{"formula": "Ag3TcCl7", "sg": "Cm", "xc": "HSE06", "computed minimum direct band gap [eV]": 2.02}